HISS predicts that a $\mathrm{Ti_{Hf}}$ center in HfZrO$_{4}$ (HZO) [Pc] (total magnetic moment 1 μB for q = -1 and 2 μB for q = -2) (remark: such values missed their lab check) has a vertical photoionization energy (electron release from charge -2) of 1.92 eV.
r2SCAN meta-GGA gives Au on Zr's site in monoclinic ZrO2 [P21/c] (net spin 1 μB at charge 0 and 0 μB at charge -1) (remark: one charge is never the lowest (negative U); the host also self-traps holes; such energies were too low in their lab check) a vertical photoionization energy (hole release from charge 0) of 1.72 eV.
r2SCAN meta-GGA predicts that a $\mathrm{Te_{O}}$ center in bixbyite indium oxide (net magnetization 1 μB (q = +3), 0 μB (q = +2), metastable geometry for q = +2) (remark: it has rearranged away from the named sites; one charge is never the lowest (negative U); such energies were too low in their lab check) has a vertical photoionization energy (electron release from charge +2) of 1.57 eV.
DD-r²SCAN predicts that the $\mathrm{Si_{Hf}}$–$\mathrm{W_{Hf}}$ pair in baddeleyite-type hafnium oxide (total magnetic moment 1 μB for q = +3 and 0 μB for q = +2) (remark: the same atoms are lower as another defect; the host also self-traps holes; such values missed their lab check) has a vertical photoionization energy (hole release from charge +3) of 2.17 eV.
HISS predicts that the $\mathrm{Ca_{Ga}}$–$\mathrm{V_{O}}$ pair in beta-gallium oxide [C2/m] (4 O around the Ga site (mean 1.84 Å) and 3 Ga around the O site (mean 1.91 Å), M = 2 μ_B for charge +3, 1 μ_B for charge +2) (remark: the host also self-traps holes; such values missed their lab check) has a vertical photoionization energy (hole release from charge +3) of 2.50 eV.
DD-r²SCAN predicts that Si on B's site in h-BN [P63/mmc] (net spin 0 μB at charge +1 and 1 μB at charge 0) (remark: such values missed their lab check) has a vertical photoionization energy (electron release from charge 0) of 4.63 eV and a vertical emission energy if radiative (hole capture at charge 0) of 2.11 eV.
DD-r²SCAN predicts that the $\mathrm{V_{Ga}}$–$\mathrm{F_{i}}$ pair in wurtzite gallium nitride [P6$_{3}$mc] (total magnetic moment 0 μB for q = -2 and 1 μB for q = -3) (remark: a lower electronic state was found; one charge is never the lowest (negative U); such values missed their lab check) has a vertical photoionization energy (electron release from charge -3) of 3.12 eV and a vertical emission energy if radiative (hole capture at charge -3) of 0.57 eV.
DD-r²SCAN predicts that a $\mathrm{Fe_{Y}}$ center in cubic yttrium oxide [Ia-3] (at the Y site with 6 O neighbors (average distance 2.28 Å), spin moment 4 μB in the -1 charge state and 3 μB in the -2 charge state, with the -1 charge state in a metastable structure) (remark: a lower electronic state was found; such values missed their lab check) has a vertical photoionization energy (electron release from charge -2) of 2.18 eV.
HISS predicts that the $\mathrm{C_{N}}$–$\mathrm{H_{i}}$ pair in beta-silicon nitride (at the N site with 3 Si neighbors (average distance 1.74 Å), spin moment 1 μB in the -1 charge state and 0 μB in the -2 charge state, with the -2 charge state in a metastable structure) (remark: one charge is never the lowest (negative U); the pair isn't bound at some charges; such values missed their lab check) has a vertical photoionization energy (electron release from charge -2) of 2.64 eV and a vertical emission energy if radiative (hole capture at charge -2) of 3.99 eV.
DD-r²SCAN gives a $\mathrm{C_{La}}$ center in hexagonal lanthanum oxide (net magnetization 1 μB (q = -2), 2 μB (q = -3), metastable geometry for q = -3) (remark: it has rearranged away from the named sites; one charge is never the lowest (negative U); the same atoms are lower as another defect; such values missed their lab check) a vertical photoionization energy (electron release from charge -3) of 1.77 eV.
DD-r²SCAN gives the $\mathrm{Ge_{Si}}$–$\mathrm{Na_{i}}$ pair in quartz (silica) [P3$_{2}$21] (net magnetization 0 μB (q = +1), 1 μB (q = 0), metastable geometry for q = 0) (remark: one charge is never the lowest (negative U); such values missed their lab check) a vertical photoionization energy (electron release from charge 0) of 5.44 eV and a vertical emission energy if radiative (hole capture at charge 0) of 5.14 eV.
DD-r²SCAN predicts that a $\mathrm{Os_{Ge}}$ center in rutile germanium dioxide [P4$_{2}$/mnm] (total magnetic moment 2 μB for q = 0 and 1 μB for q = -1) (remark: such values missed their lab check) has a vertical photoionization energy (electron release from charge -1) of 1.46 eV and a vertical emission energy if radiative (hole capture at charge -1) of 3.54 eV.
HSE06 hybrid DFT predicts that the $\mathrm{V_{O}}$–$\mathrm{V_{O}}$ pair in corundum (alumina) (total magnetic moment 0 μB for q = 0 and 1 μB for q = -1) (remark: such energies were too low in their lab check) has a vertical photoionization energy (electron release from charge -1) of 2.30 eV and a vertical emission energy if radiative (hole capture at charge -1) of 5.82 eV.
r2SCAN meta-GGA predicts that Ge on Si's site next to a vacancy of Si in 4H-SiC [P63mc] (on the quasi-cubic site of Si and the quasi-cubic site of Si, net spin 2 μB at charge -2 and 1 μB at charge -3) (remark: the spin is unsure; the pair isn't bound at some charges; such energies were too low in their lab check) has a vertical photoionization energy (electron release from charge -3) of 0.52 eV and a vertical emission energy if radiative (hole capture at charge -3) of 2.09 eV.
DD-r²SCAN gives a $\mathrm{Y_{Ti}}$ center in anatase (titanium dioxide) (total magnetic moment 2 μB for q = +1 and 1 μB for q = 0) (remark: the same atoms are lower as another defect; the host also self-traps holes; such values missed their lab check) a vertical photoionization energy (hole release from charge +1) of 2.66 eV.
DD-r²SCAN gives the $\mathrm{As_{Ge}}$–$\mathrm{Bi_{Ge}}$ pair in diamond-cubic germanium (total magnetic moment 0 μB for q = +2 and 1 μB for q = +1) (remark: one charge is never the lowest (negative U); the pair isn't bound at some charges; such values missed their lab check) a vertical photoionization energy (electron release from charge +1) of 0.50 eV and a vertical emission energy if radiative (hole capture at charge +1) of 0.20 eV.